formula  space group  case  method  remark  result
hexagonal gallium nitride  -  P–Li defect pair (P_N–Li_Ga), charge +1, spin 1/2, about C1 symmetry, nucleus: Ga with 3 N at 1.92 to 1.95 Å and 1 P at 2.33 Å, 2.33 Å from the atom with the most spin, mean of 2 alike  DD-PBE0 on HSE06 geometries  this charge is never the stable one  ⁶⁹Ga quadrupole coupling constant 24.6 MHz; ∫(ρ↑ − ρ↓) dV over the atom's Voronoi cell 0.030 electrons
cubic yttrium oxide  -  Si incorporated on the Y sublattice, 6-fold O-coordinated Y site, mean distance 2.28 Å, total magnetic moment 0 μB for q = +1 and 1 μB for q = 0  r²SCAN  one charge is never the lowest (negative U); this method missed its lab check  donor level (+/0) above Ev 4.15 eV; donor level (+/0) below Ec 0.52 eV
beta-Ga2O3  C2/m  N on O's site next to Ti on Ga's site, charge 0, on the O site with 3 Ga at 1.84 to 1.94 Å and the Ga site with 6 O at 1.94 to 2.07 Å  r²SCAN  -  average net Bader charge of 2 oxygen atoms at a distance of 2.3 Å from the defect centre -1.27 e; average net Bader charge of 2 oxygen atoms at a distance of 2.4 Å from the defect centre -1.31 e; average net Bader charge of 2 gallium atoms at a distance of 2.5 Å from the defect centre 1.85 e; average net Bader charge of 2 oxygen atoms at a distance of 3.0 Å from the defect centre -1.30 e; Bader charge on a single O atom at 3.1 Å from the defect centre -1.32 e; Bader charge on a single O atom at 3.2 Å from the defect centre -1.30 e
amorphous gallium-zinc oxide (1:1 Ga:Zn)  -  O atom (bonded to 2 Ga and 1 Zn; 2.28 Å from the defect) at an O vacancy (charge +2; the missing O was bonded to 1 Ga and 2 Zn; nearest metals Zn at 1.9 Å, Ga at 2.4 Å, Zn at 2.4 Å, Ga at 2.7 Å and Zn at 2.8 Å)  LAK on r²SCAN geometries  such values missed their lab check; a learned potential made the glass  ¹⁷O quadrupole coupling constant (C_Q) -5.00 MHz
diamond cubic silicon  -  Se–N defect pair (Se_Si–N_Si), most favourable atomic arrangement for each defect charge  r²SCAN  -  relaxation volume ΔV_rel of the +1 charge state, Fermi energy at the valence band edge -16.2 Å3; V_rel (q = +1, EF = CBM) -19.0 Å3; linear strain dependence of the formation energy under in-plane biaxial tension on (001), defect charge +1, Fermi level pinned at the valence band edge 124 meV/%; strain derivative of the defect formation energy for uniaxial stress along [110] (tensile strain positive), charge state +1, EF at the VBM, minimum over defect orientations -26 meV/%; maximum strain derivative of the defect formation energy over orientations, uniaxial tension along [110], charge state +1, Fermi level at the VBM 142 meV/%
amorphous In-Ga-Zn oxide (In:Ga:Zn = 3:2:1)  -  O atom (neighbours Zn at 1.89 Å (which has 4 O), In at 2.02 Å (4 O), In at 2.11 Å (5 O); 3.56 Å from the defect) at an O vacancy holding one H (charge +1; as H on metal; the missing O was bonded to 1 In, 2 Ga and 1 Zn; nearest metals Ga at 1.8 Å, In at 2.0 Å, Ga at 2.6 Å, Zn at 3.1 Å and Ga at 3.2 Å)  LAK ΔSCF on r²SCAN geometries  not checked against measurements; a learned potential made the glass; without the cell's charged background, about 0.2 eV higher per unit of positive charge  O 1s BE shift vs. mean O BE of the defect-free film 0.07 eV
model of the nitrided Si(001)–SiO2 interface  -  added N atom (bonded to 2 Si at 1.63 to 1.64 Å with an angle of 168°; 1.1 Å into the Si from the interface) at a regular Si-Si bond with added N (charge 0; spin moment 1 μB; 1.2 Å into the Si from the interface) in a stack  HSE06  one small model of the interface  ground-state IAO charge of N -1.01 e
m-ZrO2 (-111) slab in vacuum (P21/c, 6 cation layers)  -  clean surfaces, 1 Zn substituting for Zr and 1 O vacancy per 44 Å² cell, dopants in the surface cation layer  LDA on r²SCAN+rVV10 geometries  not checked against measurements  Zn incorporation energy (source: wurtzite ZnO, sink: monoclinic ZrO2) 0.418 eV per Zn; change in vacuum-level offset upon doping (face nearer the dopants minus far face) 0.08 eV